O interstitial near the SiO2/Si3N4 interface, depth of 1.9 Å in amorphous SiO2 from interface 1, 2 Si neighbor(s) in charge state +2, 2 Si neighbor(s) in charge state -2 | DFT-HSE06 (remark: one site in one model; a metastable level; includes a wider rearrangement of the stack; this method missed its lab check; includes rebonding) | vertical charge transition level above the VBM of amorphous Si3N4 (charge -2 → -1) 0.06 eV | lattice relaxation energy following the vertical -2 → -1 transition 1.11 eV | mass-weighted atomic displacement on charge capture or emission, ΔQ (-1/-2) 9.4 amu^½ Å